DFT-LDA predicts that a freestanding sheet of CrPtSe₄ has an E_vac − E_F of 5.69 eV.
PBEsol+D3(BJ) predicts that the (001) facet of NaHg (#63) (8.0 Å film) has an E_vac − E_F of 3.02 eV.